Calculated properties

Q: What does r²SCAN give for a pair made of Ga-site Sn and an interstitial H atom in gallium(III) arsenide (charge 0)?
A: The 3-atom average of the As net atomic charge (Bader) at 5.4 Å from the defect center is -0.67 e.